Computed values

According to transition-state theory on optB88-vdW//r²SCAN+rVV10, MoCl5 adsorbed on a full inhibitor layer of butanethiol (bound by BuSH → C4H9S* + ½ H2; 5.3 per nm²) on 0.50 ML O/W(110) in the (2×1) phase (3-fold hollow sites) (in-plane cell area 1.70 nm², pressure of the gas 10 Pa) (remark: not checked against measurements; each molecule is taken to wait as the bound ion; the adsorbed precursor is ionized, so this holds only at about one per cell; with estimated vibrations) has a base-10 logarithm of the equilibrium fractional coverage of the intact adsorbate at 400 °C, without reactions of -3.6.